Simulation summary

- ilmenite-type ZnTiO3 [R-3]: r²SCAN formation energy -2.65 eV/atom; vs expt.: formation enthalpy -309.1 kcal/mol, or -2.681 eV/atom (298 K)
- Ag2CdSiSe2S2 [C2], F-on-S substitution, at the defect's most favorable μ limit: r²SCAN with HSE06 band edges formation energy with Fermi level at valence band top (charge +1) 0.30 eV, formation energy with Fermi level at valence band top (charge 0) 1.69 eV, formation energy with Fermi level at valence band top (charge -1) 2.81 eV
- Sr3Al2Ge4(20-1) surface [C2/m], top layer Ge, then Al and, on the other side, top layer Ge, then Sr: r²SCAN mean surface energy 0.85 J/m², mean tensile surface stress averaged over directions -0.2 N/m
- Mo2MnB2(110) surface [P4/mbm], top layer a half-occupied layer of B, then Mo and, on the other side, top layer a half-occupied layer of B, then Mo2B2: r²SCAN mean surface energy 3.43 J/m², mean tensile surface stress averaged over directions 2.7 N/m
- RbNa2BO3 [Pmmn], Na-on-Rb antisite, at the defect's most favorable μ limit: r²SCAN with HSE06 band edges formation energy with Fermi level in mid gap 0.31 eV
- double perovskite Ba2MgWO6(100) surface [Fm-3m], top layer O, then 2 Ba, from the bulk band edges: HSE06 ionization energy 4.90 eV
- KNa2FeO3(100) surface [Pnma], top layer a half-occupied layer of Na4O2, then KFeO, from the bulk band edges: HSE06 ionization energy 4.10 eV
- AuSb2F12 [P-1], (101) surface, ending in 2 F over F: r²SCAN+rVV10 surface energy 0.17 J/m2